First-principles data

According to DFT (PBEsol), an NbOI2-type monolayer of NbOClI (Cl above, I below) (in a form with the cell's two metals shifted opposite ways, on its own relaxed lattice) (remark: not checked against measurements) has a ΔE relative to the polar phase of 0.16 meV per 8-atom cell.

At the DFT (r2SCAN) level, monolayer TaOBr2 in the NbOI2 structure (in a form with no polar shift, on its own relaxed lattice) (remark: not checked against measurements; it has no polar well) shows a ΔE relative to the polar phase of 0.0 meV per 8-atom cell.

At the DFT (PBEsol) level, monolayer TiOBr2 in the NbOI2 structure (in a form with no polar shift, on its own relaxed lattice) (remark: not checked against measurements) shows a ΔE relative to the polar phase of 72.60 meV per 8-atom cell.

At the DFT (PBEsol) level, an NbOI2-type monolayer of TaOBrI (Br and I on alternate bridges, with the metals paired across Br) (in a form with no polar shift, on its own relaxed lattice) (remark: not checked against measurements; it has no polar well) shows a ΔE relative to the polar phase of 0.0 meV per 8-atom cell.

According to DFT (PBEsol), an NbOI2-type monolayer of TaOI2 (in a form with no polar shift, on its own relaxed lattice) (remark: not checked against measurements; it has no polar well) has a ΔE relative to the polar phase of 0.0 meV per 8-atom cell.